Simulation summary

[DFT-r2SCAN] Zn2Ga2Al3 in C2/m: volume per atom = 15.9 Å³ per atom